Calculated properties

Compound & Symmetry & System & Theory & Volume [Å³/atom] \\
\hline
Cu$_3$NaO$_2$ & #166 & - & TPSS & 14.8 \\
ZnHg$_2$Cd$_2$Se$_5$ & #44 & - & LDA & 26.7 \\
TaSb$_2$VO$_{10}$ & #38 & (010)-plane biaxial strain: +1.5% & PET-MAD-S 1.6 (machine-learned potential) & 16.2 \\
HfSi$_4$C$_5$ & #156 & - & PBE & 11.6 \\